Simulation summary

La2NTe in Cccm, orthorhombic, neutral N monovacancy, 32-atom supercell, elemental reference states | r2SCAN | formation energy: 3.63 eV
Zr5C4N in C2/m, neutral C vacancy (site 2 of 2), 30-atom cell, from the pure elements | r2SCAN | formation energy: 1.41 eV
Hf5Te8 in C2/m, monoclinic, neutral Hf monovacancy (site 3 of 3), 26-site supercell, μ_Hf at the Hf-rich limit | PBEsol | formation energy: 1.95 eV
trigonal potassium hexahydridosilicate, neutral Si monovacancy, 54-atom supercell, elemental reference states | r2SCAN | formation energy: 2.13 eV